r2SCAN gives the (20-1) surface of KBi5S8 (space group C2/m) a surface energy of 0.15 J/m2.

r2SCAN predicts that a (010) slab of cerium hafnium oxide CeHf$_{7}$O$_{16}$ (space group P1, triclinic) (remark: may be polar) has a surface energy of 1.46 J/m2.

r2SCAN predicts that a (100) slab of strontium iron antimonide SrFe$_{4}$Sb$_{12}$ (space group Im-3, cubic) has a surface energy of 0.69 J/m2.

r2SCAN+rVV10 gives a (111) slab of zinc rhodium oxide ZnRh$_{2}$O$_{4}$ (space group Fd-3m, cubic) (remark: may be polar) a surface energy of 2.07 J/m2.

r2SCAN predicts that a (221) slab of hafnium nickel arsenide HfNi$_{4}$As$_{2}$ (space group P4$_{2}$/mnm, tetragonal) (without spin polarization) has a surface energy of 1.53 J/m2.

r2SCAN gives the intermetallic Ti$_{2}$CoNi(111) surface (space group Fm-3m, cubic) a surface energy of 2.27 J/m2.

r2SCAN gives the (010) surface of CaBi6V4O20 (space group P-1) a surface energy of 0.56 J/m2.

r2SCAN gives the (110) surface of GaTiTaO6 (space group P42nm) a surface energy of 0.83 J/m2.

r2SCAN predicts that a (110) slab of chromium vanadium oxide Cr$_{2}$VO$_{6}$ (space group P4$_{2}$/mnm, tetragonal) has a surface energy of 0.86 J/m2.

r2SCAN predicts that a (01-11) slab of strontium magnesium tantalum oxide Sr$_{3}$MgTa$_{2}$O$_{9}$ (space group P-3m1, trigonal) has a surface energy of 1.32 J/m2.

r2SCAN predicts that the (100) surface of CuGaOS (space group P21/c) has a surface energy of 0.19 J/m2.

r2SCAN predicts that the Ge$_{5}$Si$_{11}$(031) surface (space group P1, triclinic) (remark: may be polar) has a surface energy of 1.50 J/m2.

r2SCAN gives the (11-1) surface of Ag3ZrTe4 (space group Pm) a surface energy of 0.14 J/m2.

r2SCAN predicts that the (10-10) surface of C36 HfZn2 (space group P63/mmc) has a surface energy of 1.81 J/m2.

r2SCAN predicts that the chalcopyrite LiInTe$_{2}$(101) surface has a surface energy of 0.36 J/m2.

PBEsol gives the intermetallic Zr$_{5}$Sn$_{3}$(10-12) surface (space group P6$_{3}$/mcm, hexagonal) a surface energy of 1.67 J/m2.